First-principles data

1. amorphous InGaZnO4 of low density (4.75 g/cm³), O atom (bonded to 2 In and 2 Zn; 3.84 Å from the defect) at an O vacancy (charge 0; the missing O was bonded to 2 In, 1 Ga and 1 Zn; nearest metals Zn at 1.8 Å, Ga at 1.9 Å, In at 2.6 Å, In at 2.6 Å and Ga at 3.3 Å): r2SCAN (remark: not checked against measurements; a learned potential made the glass; with the core hole its sign may differ) initial-state O 1s binding-energy shift (relative to its element's mean in the defect-free film) -0.23 eV, initial-state O 1s binding-energy shift (relative to the same atom without the defect) -0.04 eV